Simulation summary

With r2SCAN, we obtain for the (331) surface of FeCo6Cu in Fm-3m a surface energy of 2.48 J/m2.
Calculations on the (0001) facet of As₂Te₂Se in R3̄m with r2SCAN+rVV10 yield a surface energy of 0.11 J/m2.
With r2SCAN, we obtain for the (0001) facet of Fe₂Ni in P3̄m1 a surface energy of 2.21 J/m2.
Calculations on the (101̄2) facet of Ca₃FeN₃ in P6₃/m with r2SCAN yield a surface energy of 1.07 J/m2.